r²SCAN predicts that an O atom (bonded to 2 In, 1 Ga and 1 Zn; 3.78 Å from the defect) at interstitial H (charge +1; as a hydroxyl; nearest metals Ga at 2.3 Å, Zn at 2.5 Å, In at 2.7 Å, Ga at 2.7 Å and Zn at 2.8 Å) in amorphous multicomponent oxide with In, Ga and Zn cations in a mole ratio of 2:1:1 (remark: such values missed their lab check; a learned potential made the glass) has a nuclear quadrupole coupling constant C_Q of ¹⁷O of -2.94 MHz and an EFG tensor asymmetry of 0.04. r²SCAN gives an O atom (bonded to 1 In, 1 Ga and 2 Zn at 1.91 to 2.22 Å) in amorphous multicomponent oxide with In, Ga and Zn cations in a mole ratio of 5:1:6 (quenched structure 1, no defects) (remark: such values missed their lab check; a learned potential made the glass) a nuclear quadrupole coupling constant C_Q of ¹⁷O of 1.92 MHz and an EFG tensor asymmetry of 0.71. r²SCAN with semicore states predicts that an O atom (bonded to 2 In and 1 Ga at 1.85 to 2.15 Å) in reduced-density amorphous InGaZnO₄ (ρ = 4.75 g cm⁻³) (quenched structure 5, no defects) (remark: such values missed their lab check; a learned potential made the glass) has a nuclear quadrupole coupling constant C_Q of ¹⁷O of 4.73 MHz. HSE06 on r²SCAN geometries predicts that an O atom (bonded to 3 In and 1 Zn; 3.86 Å from the defect) at interstitial H (charge -1; as a hydroxyl; nearest metals Zn at 2.5 Å, Zn at 2.5 Å, Zn at 2.6 Å, In at 2.6 Å and In at 2.6 Å) in amorphous indium zinc oxide with an atomic In:Zn ratio of 1:1 (remark: such values missed their lab check; a learned potential made the glass; metals trap two of the electrons, and in HSE06 such forms are almost never as stable as charge +1) has a nuclear quadrupole coupling constant C_Q of ¹⁷O of 2.45 MHz. LAK on r²SCAN geometries gives an O atom (bonded to 3 In and 1 Zn; 3.83 Å from the defect) at interstitial H (charge -1; as H on metal; nearest metals Zn at 1.7 Å, In at 1.8 Å, Zn at 2.6 Å, Zn at 3.1 Å and Ga at 3.2 Å) in amorphous multicomponent oxide with In, Ga and Zn cations in a mole ratio of 5:1:3 (remark: such values missed their lab check; a learned potential made the glass; usually not the lowest form at this charge) a nuclear quadrupole coupling constant C_Q of ¹⁷O of -2.08 MHz. LAK on r²SCAN geometries gives an O atom (bonded to 3 Ga at 1.83 to 1.96 Å) in amorphous multicomponent oxide with In, Ga and Zn cations in a mole ratio of 1:4:1 (quenched structure 2, no defects) (remark: such values missed their lab check; a learned potential made the glass) a nuclear quadrupole coupling constant C_Q of ¹⁷O of 4.90 MHz. r²SCAN predicts that an O atom (bonded to 1 In, 1 Ga and 2 Zn; 2.82 Å from the defect) at interstitial H (charge +1; as a hydroxyl; nearest metals Zn at 2.2 Å, Zn at 2.4 Å, Zn at 2.4 Å, Ga at 2.6 Å and Zn at 2.8 Å) in amorphous multicomponent oxide with In, Ga and Zn cations in a mole ratio of 1:3:6 (remark: such values missed their lab check; a learned potential made the glass; includes a lasting rearrangement of the glass) has a nuclear quadrupole coupling constant C_Q of ¹⁷O of 2.51 MHz and an EFG tensor asymmetry of 0.83. r²SCAN gives an O atom (bonded to 1 In and 3 Zn; 3.49 Å from the defect) at interstitial H (charge -1; as a hydroxyl; nearest metals In at 2.4 Å, Zn at 2.5 Å, In at 2.6 Å, Zn at 2.6 Å and Ga at 3.5 Å) in amorphous multicomponent oxide with In, Ga and Zn cations in a mole ratio of 1:1:4 (remark: such values missed their lab check; a learned potential made the glass; it may ionize in a larger cell; metals trap two of the electrons, and in HSE06 such forms are almost never as stable as charge +1) a nuclear quadrupole coupling constant C_Q of ¹⁷O of 3.00 MHz and an EFG tensor asymmetry of 0.49. r²SCAN gives an O atom (bonded to 2 Ga and 1 Zn; 3.69 Å from the defect) at an O vacancy (charge 0; the missing O was bonded to 1 In, 1 Ga and 1 Zn; nearest metals Zn at 1.7 Å, In at 2.0 Å, Ga at 2.6 Å, Zn at 3.2 Å and Ga at 3.6 Å) in amorphous In-Ga-Zn oxide (In:Ga:Zn = 1:3:2) (remark: such values missed their lab check; a learned potential made the glass) a nuclear quadrupole coupling constant C_Q of ¹⁷O of 5.49 MHz and an EFG tensor asymmetry of 0.40. LAK on r²SCAN geometries gives an O atom (bonded to 2 In and 1 Ga; 3.17 Å from the defect) at interstitial H (charge -1; as H on metal; nearest metals Ga at 1.7 Å, In at 2.3 Å, Ga at 2.5 Å, In at 2.8 Å and In at 3.1 Å) in amorphous indium gallium oxide with an atomic In:Ga ratio of 1:5 (remark: such values missed their lab check; a learned potential made the glass; usually not the lowest form at this charge) a nuclear quadrupole coupling constant C_Q of ¹⁷O of 5.44 MHz. HSE06 on r²SCAN geometries gives an O atom (bonded to 1 In and 2 Ga; 3.67 Å from the defect) at an O vacancy (charge +2; the missing O was bonded to 2 In and 1 Ga; nearest metals In at 2.1 Å, Ga at 2.5 Å, In at 2.6 Å, In at 3.2 Å and In at 3.3 Å) in amorphous indium gallium oxide with an atomic In:Ga ratio of 1:1 (remark: such values missed their lab check; a learned potential made the glass; includes a lasting rearrangement of the glass) a nuclear quadrupole coupling constant C_Q of ¹⁷O of 7.04 MHz. r²SCAN gives an O atom (bonded to 1 In and 4 Zn; 3.04 Å from the defect) at an O vacancy (charge +2; the missing O was bonded to 1 In and 3 Zn; nearest metals Zn at 2.0 Å, Zn at 2.3 Å, In at 2.6 Å, Zn at 2.7 Å and Zn at 3.3 Å) in amorphous In-Zn oxide (In:Zn = 1:3) (remark: such values missed their lab check; a learned potential made the glass) a nuclear quadrupole coupling constant C_Q of ¹⁷O of 1.14 MHz and an EFG tensor asymmetry of 0.72.